gaseous hmds, name: bis(trimethylsilyl)aminyl radical | binary-encounter-Bethe (BEB) theory on G0W0 levels//ωB97X-D3(BJ) (remark: this method missed its lab check) | maximum total electron-impact ionization cross section: 28.3 Å²